Simulation summary

Q: What does HSE give for GaGeCl (space group Cmcm)?
A: The calculated bandgap is 1.1 eV.

Q: What does r²SCAN+rVV10 give for C$_{13}$H$_{7}$ClF$_{3}$NO$_{2}$S (space group P$\bar{1}$)?
A: The DOS effective mass m$_{d}$* of the conduction band is 11 m0, the effective density of states in the conduction band at 300 K is 9.3e+20 cm^-3, the ΔE to next CB is 0.07 eV, the hole effective mass is 10 m0, the effective hole mass for density of states calculations is 6.0 m0 and the effective density of states for holes at T = 300 K is 3.7e+20 cm^-3.

Q: What does r²SCAN give for Zn$_{2}$AuMg$_{5}$ (space group I4/mcm)?
A: The calculated electronic band gap E$_{g}$ with SOC included is 0.00 eV.

Q: What does r²SCAN give for Rh$_{3}$W$_{2}$B$_{5}$ (space group Imm2)?
A: The 11 component of the elastic stiffness tensor in Voigt notation is 556 GPa, the 12 component of the elastic stiffness tensor in Voigt notation is 147 GPa, the 13 component of the elastic stiffness tensor in Voigt notation is 141 GPa, the 22 component of the elastic stiffness tensor in Voigt notation is 583 GPa, the 23 component of the elastic stiffness tensor in Voigt notation is 198 GPa and the 33 component of the elastic stiffness tensor in Voigt notation is 464 GPa.

Task: estimate the r²SCAN result for Sc$_{2}$Y$_{2}$Si$_{2}$O (space group I4/mmm).
Answer: CIE L* 74, CIELAB red-green coordinate a* -5, CIE b* 8 and C*$_{ab}$ 10

Task: estimate the r²SCAN+rVV10 result for C$_{7}$H$_{4}$FeN$_{2}$O$_{6}$ (space group Pna2$_{1}$).
Answer: N 2p PDOS per atom integrated over occupied states 3.3, VBM-referenced center of mass of the occupied N 2p partial DOS -5.77 eV, H 1s PDOS per atom integrated over occupied states 0.5 and VBM-referenced center of mass of the occupied H 1s partial DOS -7.43 eV

Q: What does r²SCAN give for KC$_{3}$O$_{3}$ (space group Fddd)?
A: The ratio of bulk to shear moduli (K/G) is 2.59, the longitudinal wave speed c$_{L}$ is 3.95 km/s, the S-wave velocity V$_{S}$ is 1.99 km/s, the average speed of sound is 2.23 km/s, the Debye temperature is 274 K and the κ$_{ph}$,min is 0.75 W/m·K.

Q: What does r²SCAN give for MoW$_{2}$Nb$_{8}$ (space group C2/m)?
A: The 44 component of the elastic stiffness tensor in Voigt notation is 45.5 GPa, the 55 component of the elastic stiffness tensor in Voigt notation is 72.6 GPa, the 66 component of the elastic stiffness tensor in Voigt notation is 51.5 GPa, the 15 component of the elastic stiffness tensor in Voigt notation is 6.1 GPa, the 25 component of the elastic stiffness tensor in Voigt notation is -21.0 GPa and the 35 component of the elastic stiffness tensor in Voigt notation is 11.3 GPa.

Q: What does r²SCAN give for FeHfSc$_{2}$ (space group Pnma)?
A: The N(E$_{F}$) with SOC is 0.75 per eV per atom and the cohesion energy calculated with SO coupling is 4.60 eV per atom.

Q: What does r²SCAN give for PtRhFe$_{2}$ (space group P4/mmm)?
A: The Fe 3d PDOS per atom integrated over occupied states is 6.4, the mean energy of the filled iron 3d states measured from the Fermi level is -3.78 eV, the Rh 4d PDOS per atom integrated over occupied states is 8.4, the mean energy of the filled rhodium 4d states measured from the Fermi level is -3.03 eV, the Pt 5d PDOS per atom integrated over occupied states is 9.0 and the mean energy of the filled platinum 5d states measured from the Fermi level is -4.04 eV.

Q: What does HSE give for rhombohedral PuAgF6 (space group #148)?
A: The calculated min. direct gap is 1.67 eV.

Task: estimate the r²SCAN result for RuNiZr$_{2}$ (space group P4/mmm).
Answer: 11 component of the elastic stiffness tensor in Voigt notation 272 GPa, 12 component of the elastic stiffness tensor in Voigt notation 106 GPa, 13 component of the elastic stiffness tensor in Voigt notation 114 GPa, 33 component of the elastic stiffness tensor in Voigt notation 244 GPa, 44 component of the elastic stiffness tensor in Voigt notation 57.5 GPa and 66 component of the elastic stiffness tensor in Voigt notation 55.7 GPa

Q: What does HSE give for ZrNp$_{3}$Rb$_{4}$S$_{8}$ (space group R$\bar{3}$m)?
A: The calculated bandgap is 0.0 eV.

Task: estimate the r²SCAN result for RuNdSi$_{3}$ (space group I4mm).
Answer: average QTAIM atomic volume of Nd 18.6 Å^3, average QTAIM atomic volume of Ru 21.1 Å^3 and average QTAIM atomic volume of Si 16.1 Å^3

Task: estimate the HSE result for PbRb$_{4}$Br$_{6}$ (space group R$\bar{3}$c).
Answer: calculated bandgap 4.8 eV

Task: estimate the r²SCAN result for AlIrZr (space group Pnma).
Answer: average QTAIM atomic volume of Zr 13.7 Å^3, average QTAIM atomic volume of Ir 31.3 Å^3 and average QTAIM atomic volume of Al 7.0 Å^3